| Compound | Symmetry | Case | Functional | Remark | Result |
|---|---|---|---|---|---|
| IrPS3Se | No. 12 | sheet, layer count 2 | rVV10 | - | cleaving energy 0.4 J m-2 |
| IrPt4Pd3 | No. 12 | Pd-site Zn (Zn_Pd) (next to 4 Pd and 8 Pt), 1 out of 12 | r2SCAN | - | average DOS within approximately ±0.4 eV of the Fermi level 1.276 states/eV per atom |
| Pd12NiSn3 | P4/mmm | neutral N interstitial, 32-atom cell, from the pure elements | PET-OMat-S (machine-learned potential) | - | formation enthalpy 0.7 eV |
| SrRuZnP | P4/nmm | neutral Zn vacancy, 32-atom cell, from the pure elements | r2SCAN | doubtful | formation enthalpy 0.3 eV |
| Fr2RbSb | No. 194 | - | PET-MAD-S 1.6 (machine-learned potential) | without LO-TO splitting | highest phonon wavenumber at q = 0 (without LO–TO splitting) 88 cm⁻¹ |
| CsMg2Cd2As3 | No. 99 | neutral Cs vacancy (V_Cs), calculated in a cell of 32 atoms | LAK | - | calculated widest DOS gap near the Fermi level E_F 1.529 eV; calculated E_gap (HOMO-LUMO) 0.000 eV |
| W5Mo7 | No. 10 | neutral Mo vacancy (V_Mo) (site 3 of 4), Mo-rich environment, 24 atoms per supercell | PET-OMat-S (machine-learned potential) | - | formation enthalpy 3.1 eV |
| Ag14SnGe | Amm2 | - | LDA | - | average DOS within approximately ±0.4 eV of the Fermi level 0.289 states/eV per atom |
| Mn2CoGa | No. 216 | Ga-site Bi (Bi_Ga), 1 out of 8 | PBEsol | doubtful | substitution energy E_sub 2.7 eV |
| InAl3PAs3 | P3m1 | - | HSE06 | - | calculated bandgap 1.8 eV |
| Nb2Cr3Al | No. 166 | - | MN15-L | - | average DOS within approximately ±0.4 eV of the Fermi level 0.588 states/eV per atom |
| VMoC | No. 156 | - | PBEsol | - | stiffness matrix element C33 476.4 GPa; stiffness matrix element C44 122.7 GPa; polycrystalline Poisson's ratio ν (Hill average) 0.252 |
| NaPbIrH6 | No. 216 | Pb-site Bi (Bi_Pb), 1 out of 4 | r2SCAN | doubtful | net spin magnetisation per cell 0.333 μ_B; largest atomic spin magnetic moment 0.060 μ_B |
| (100)-oriented TaCo2B4 surface | No. 71 | t_film = 7.6 Å | optB86b-vdW | - | work function Φ 5.3 eV |
| (010)-oriented Pd5NiGeSi2 surface | No. 38 | t_film = 11.3 Å | HSE03 | - | work function Φ 4.6 eV |
| Si5C3 | No. 156 | - | PBEsol | - | average DOS within approximately ±0.2 eV of the Fermi level 0.217 states/eV per atom |
| BaGaBO3F2 | P63/m | Cd substituting for Ga, 1 in 6 | vdW-DF-C09 | - | calculated widest DOS gap near the Fermi level E_F 4.620 eV; calculated E_gap (HOMO-LUMO) 0.000 eV |
| Mg2SiGeP2As2 | No. 5 | - | LDA | doubtful: it includes the strain energy of another functional's geometry | ΔH_f -0.3 eV per atom |
| Nb2Ir9Rh | No. 123 | Rh-site Au (Au_Rh), 1 out of 4 | r2SCAN | - | average DOS within approximately ±0.4 eV of the Fermi level 0.703 states/eV per atom |
| PtSnMoS6 | P312 | sheet, 3 layers | LDA | doubtful: the cells may differ in a second way, such as a distortion that only some of them made, so their differences needn't come from the stated change | ionization energy 6.0 eV |
| Fe7CoB4 | No. 38 | neutral Co-on-B antisite (Co_B), calculated in a cell of 36 atoms | r2SCAN | - | average DOS within approximately ±0.4 eV of the Fermi level 0.497 states/eV per atom; spin polarization around the Fermi energy -43.12 %; net spin magnetisation per cell 55.57 μ_B; largest atomic spin magnetic moment 2.729 μ_B |
| (001)-oriented Y3AlSe2 surface | No. 71 | t_film = 12.7 Å | BLYP | - | work function Φ 2.6 eV |
| HfZr3Ni4Au2 | No. 38 | - | r2SCAN | - | mean Zr–neighbor distance (6 nearest neighbors) 2.653 angstrom |
| L10 NiFe | P4/mmm | (110) surface, 7.0 Å film | r²SCAN+rVV10 | - | net spin moment 1.8 Bohr magnetons per atom |
| (110)-oriented TiV2Ir surface | No. 40 | t_film = 7.8 Å | vdW-DF-C09 | doubtful: it includes the strain energy of another functional's geometry | γ_surf 3.5 J m-2 |
| (100)-oriented Co2Zn2Ga surface | No. 127 | t_film = 11.8 Å | PBEsol | - | avg. NN distance r_NN 2.344 angstrom; height difference between the highest and lowest nuclei in the film 10.29 angstrom; shortest interatomic distance 2.231 angstrom |
| (001)-oriented Ti5Se4 surface | No. 87 | t_film = 3.4 Å | LDA | - | ionization energy 3.9 eV |
| Pd6NiIn5 | No. 71 | - | HSE06 | - | calculated bandgap 0.0 eV |
| rock-salt InP | - | In-site Mg (Mg_In), 1 out of 16 | PBEsol | - | average DOS within approximately ±0.4 eV of the Fermi level 0.506 states/eV per atom |
| (11-20)-oriented Bi2AsS surface | No. 166 | t_film = 8.0 Å | r2SCAN | - | avg. NN distance r_NN 2.750 angstrom; height difference between the highest and lowest nuclei in the film 6.271 angstrom; shortest interatomic distance 2.734 angstrom |
| SnSb4Se7 | No. 11 | - | HSE12 | - | calculated widest DOS gap near the Fermi level E_F 0.858 eV; calculated E_gap (HOMO-LUMO) 0.858 eV |
| Zr3AlC2 MAX phase | - | - | SCAN+rVV10 | - | average DOS within approximately ±0.4 eV of the Fermi level 0.269 states/eV per atom |